| compound | symmetry | system | functional | remark | result |
|---|---|---|---|---|---|
| zinc-blende BN | - | Ar_i, at the global minimum of its migration energy profile | DFT-r2SCAN | a rival form or path lies close; not checked against measurements | V_rel (q = 0) 19.8 Å^3 |
| Al3Ni2 | P-3m1, trigonal | (V_Ni–Ti_i) defect complex, in a hole beside the vacant site | DFT-r2SCAN | - | relaxation volume in a 180-site supercell 8.9 Å^3; separation between the defect atom and its nearest Al neighbour 2.58 angstrom; distance from the Ti defect atom to the center of the vacant site 2.98 angstrom; Bader net charge of the titanium atom forming the defect 0.99 e |
| NNb2 | P-31m, trigonal | O_i, lowest-energy site, O coordinated by 6 Nb and 2 N | DFT-r2SCAN | rough, from a coarse k-mesh | relaxation volume 2.9 Å^3 |
| A-type La2O3 | - | (Ge_La–Al_La) defect complex, lowest-energy configuration for each charge state | DFT-r2SCAN | not checked against measurements | Ω_rel for q = -1 with E_F at the valence-band maximum -9.0 Å^3; Ω_rel for q = -1 with E_F at the conduction-band minimum -9.3 Å^3; dE_f/dε_∥ ((001) biaxial strain, tension positive, charge state -1, E_F = E_VBM) 320 meV/%; minimum ∂E_form/∂ε over orientations, uniaxial tension along [100] with lateral relaxation, charge state -1, Fermi level at E_v 37 meV/%; formation energy change per unit tensile strain under [100] uniaxial stress, highest value over orientations, q = -1, E_F at the valence band maximum 74 meV/% |
| alpha-Al2O3 | R-3c | Ca on Al's site next to Y on Al's site, in its lowest form at each charge | DFT-HSE06 | not checked against measurements | V_rel (q = 0) 24.2 Å^3 |
| diamond cubic Si | - | (Zn_Si–Zn_Si) defect complex, lowest-energy configuration for each charge state | DD-r2SCAN | - | Ω_rel for q = -1 with E_F at the valence-band maximum 5.4 Å^3; Ω_rel for q = -1 with E_F at the conduction-band minimum 8.2 Å^3; minimum dE_f/dε over defect orientations for biaxial tensile strain in the (001) plane, q = -1, E_F at the VBM -68 meV/%; biaxial strain coefficient of the defect formation energy ((001) plane, tensile positive), highest value over all orientations, charge state -1, Fermi energy at the valence-band edge -30 meV/%; minimum ∂E_form/∂ε over orientations, uniaxial tension along [110] with lateral relaxation, charge state -1, Fermi level at E_v -101 meV/%; formation energy change per unit tensile strain under [110] uniaxial stress, highest value over orientations, q = -1, E_F at the valence band maximum 38 meV/% |
| zinc-blende InP | F-43m | Pt on In's site, in its lowest form at each charge | DD-r2SCAN | the spin is unsure | V_rel (q = 0) -13.2 Å^3; slope of the defect formation energy versus biaxial strain in the (001) plane (tensile positive) for charge state 0 53 meV/%; strain coefficient of the formation energy for uniaxial stress along [110], tension positive, charge state q = 0 26 meV/% |
| alpha-quartz SiO2 | P3221 | C on O's site next to S on O's site, in its lowest form at each charge | DFT-HSE06 | not checked against measurements | Ω_rel for q = +1 with E_F at the valence-band maximum -1.0 Å^3; Ω_rel for q = +1 with E_F at the conduction-band minimum 15.9 Å^3 |
| bixbyite In2O3 | Ia-3, cubic | (O_i–Zr_In) defect complex, lowest-energy configuration for each charge state | DFT-r2SCAN | the pair may not be bound; not checked against measurements | Ω_rel for q = +2 with E_F at the valence-band maximum 9.7 Å^3; Ω_rel for q = +2 with E_F at the conduction-band minimum 20.5 Å^3 |
| monoclinic Ga2O3 | - | (Zr_Ga–Fe_Ga) defect complex, lowest-energy configuration for each charge state | DFT-HSE06 | not checked against measurements | V_rel (q = 0) 12.9 Å^3 |
| diamond-cubic Ge | Fd-3m | Fe on Ge's site, in its lowest form at each charge | DD-r2SCAN | - | Ω_rel for q = -2 with E_F at the valence-band maximum 2.7 Å^3; Ω_rel for q = -2 with E_F at the conduction-band minimum -12.8 Å^3; minimum dE_f/dε over defect orientations for biaxial tensile strain in the (001) plane, q = -2, E_F at the VBM -26 meV/%; biaxial strain coefficient of the defect formation energy ((001) plane, tensile positive), highest value over all orientations, charge state -2, Fermi energy at the valence-band edge 2 meV/%; minimum ∂E_form/∂ε over orientations, uniaxial tension along [110] with lateral relaxation, charge state -2, Fermi level at E_v -13 meV/%; formation energy change per unit tensile strain under [110] uniaxial stress, highest value over orientations, q = -2, E_F at the valence band maximum 1 meV/% |
| wurtzite AlN | - | (V_N–Y_Al) defect complex, lowest-energy configuration for each charge state | DFT-HSE06 | not checked against measurements | V_rel (q = 0) 9.6 Å^3; slope of the defect formation energy versus biaxial strain in the (001) plane (tensile positive) for charge state 0 -181 meV/%; lowest slope of formation energy vs. tensile strain among defect orientations, uniaxial stress along [100], charge 0 -87 meV/%; highest slope of formation energy vs. tensile strain among defect orientations, uniaxial stress along [100], charge 0 -18 meV/% |
| monoclinic HfO2 | P2_1/c, monoclinic | (Ti_Hf–Ba_Hf) defect complex, lowest-energy configuration for each charge state | DFT-HSE06 | not checked against measurements | Ω_rel for q = -2 with E_F at the valence-band maximum 17.2 Å^3; Ω_rel for q = -2 with E_F at the conduction-band minimum 17.1 Å^3; dE_f/dε_∥ ((001) biaxial strain, tension positive, charge state -2, E_F = E_VBM) -282 meV/%; dE^f/dε under [100] uniaxial tension, charge state -2, E_F = E_V -171 meV/% |
| zinc-blende GaP | - | Ar_i, at the global minimum of its migration energy profile | DFT-r2SCAN | not checked against measurements | V_rel (q = 0) 27.9 Å^3 |
| CHf | Fm-3m, cubic | V_Hf migration, host-atom diffusion | DFT-r2SCAN | - | relaxation volume in the lowest-energy state 1.9 Å^3; relaxation volume ΔV_rel at the transition state 5.8 Å^3 |
| monoclinic O2Zr | - | (Ga_Zr–Ga_Zr) defect complex, lowest-energy configuration for each charge state | DFT-HSE06 | not checked against measurements | Ω_rel for q = -2 with E_F at the valence-band maximum -2.3 Å^3; Ω_rel for q = -2 with E_F at the conduction-band minimum -1.2 Å^3; dE_f/dε_∥ ((001) biaxial strain, tension positive, charge state -2, E_F = E_VBM) 115 meV/%; dE^f/dε under [100] uniaxial tension, charge state -2, E_F = E_V -38 meV/% |